BaLu2Rh6 (P-3m1, trigonal); PBE; ρ_calc 11.03 g/cc; E_compound − E_competing phases -5 meV per atom; cohesion energy 5.48 eV/atom; N(E_F) 0.70 per eV per atom